DFT results

r²SCAN+rVV10 run on SiO2(101) surface (α-cristobalite) bearing 4.9 OH/nm² as single silanols, reaction O-H* + SiMe3(NMe2) → O-SiMe2(NMe2)* + CH4 (first ligand exchange), 1.63 nm² cell (remark: not checked against measurements) finished: adsorption energy before reaction (negative if bound) = -0.98 eV, reaction energy ΔE, separated reactants → separated products = -1.87 eV, reaction energy ΔE, separated reactants → separated products, at the most favorable site found = -2.06 eV, energy of the adsorbed products relative to the separated reactants, before desorption = -1.97 eV, product desorption energy = 0.10 eV
HSE06-D3(BJ)//r²SCAN+rVV10 run on otherwise H-terminated Si(001)-(2×1), reaction SiH3CH3(g) → SiH3* + CH3* (dissociative adsorption) at the two atoms of one dimer (bare Si and bare Si), 2.36 nm² cell (remark: not checked against measurements) finished: adsorption energy before reaction (negative if bound) = -0.61 eV, ΔE_rxn from the separated reactants to the product = -2.49 eV